[r2SCAN+rVV10] CsCuBr3 (cesium tribromocuprate(II)) (C222_1, orthorhombic): shear modulus = 11.7 GPa, Young's modulus = 28.9 GPa, Poisson ratio = 0.23, density = 4.86 g/cm³, hydrostatic bulk modulus = 17.9 GPa, universal anisotropy index = 0.11
[r2SCAN meta-GGA] KNaCd3O4 (Cm, monoclinic): distance to the next valence band = 0.10 eV
[r2SCAN+rVV10] Tl2Y2US6 (C2/m, monoclinic): volume = 28.1 Å³ per atom
[r2SCAN+U] Ca2Mn2Si4O11(OH)4·2H2O (C2, monoclinic): nearest neighbours (H–O) = 0.97 Å, nearest neighbours (Si–O) = 1.60 Å, nearest neighbours (Mn–O) = 1.92 Å, nearest neighbours (Ca–O) = 2.35 Å
[r2SCAN shifted to the HSE06 gap] TiPN3 (C2/c, monoclinic): calculated onset above band gap = 0.69 eV, onset of direct absorption at 10 per μm = 2.67 eV, direct absorption at 589 nm = 0.066 per μm, efficiency of an ideal solar cell 0.5 μm thick by direct absorption = 11.3 %
[r2SCAN+rVV10] Rb2MnTiS4 (Fddd): mean spins with what they induce (Mn) = 5 μB
[HSE06 hybrid DFT] C10H16Cl6 (C2/c, monoclinic): calculated least direct gap = 7.08 eV, calculated band gap with spin-orbit coupling = 6.88 eV
[r2SCAN meta-GGA] Ni3Pt4Ga (I4/mmm, tetragonal): nearest neighbours (Ni–Pt) = 2.61 Å, nearest neighbours (Pt–Ga) = 2.65 Å
[r2SCAN meta-GGA] MnCoB (Fmmm): quadrupole coupling size (Co) = 11.9 MHz, highest NQR line (Co) = 2.46 MHz, field gradient Vzz (B) = 0.83 ×10²¹ V/m², field gradient's asymmetry (B) = 0.48, quadrupole coupling size (B) = 0.819 MHz, highest NQR line (B) = 0.425 MHz
[r2SCAN meta-GGA] YMgAg (Pnma, orthorhombic): colour CIELAB (L*) = 84, colour CIELAB (a*) = 1, colour CIELAB (b*) = 11, colour CIELAB (C*) = 11
[r2SCAN+U] K2Cu3FeF12 (P1, triclinic): other spins edge below the valence band top = 0.18 eV, other spins edge above the conduction band bottom = 1.91 eV
[r2SCAN meta-GGA] Y2NiPd3Ge4 (P-4m2, tetragonal): volume = 17.8 Å³ per atom
[r2SCAN+rVV10] Y6MnAs2 (P-62m, hexagonal): states at the Fermi level = 0.31 per eV per atom
[r2SCAN+rVV10] Ag2SnGeTe4 (Fmm2, orthorhombic): states at Fermi level with spin-orbit coupling = 0.014 per eV per atom
[r2SCAN meta-GGA] MgPdCuAl (F-43m, cubic): interband ε2 (3 eV) = 14, interband ε2 (5 eV) = 5.8
[r2SCAN meta-GGA] Li3Pr2(BO3)3 (P2_1/c, monoclinic): mean electron mass = 3.80 electron masses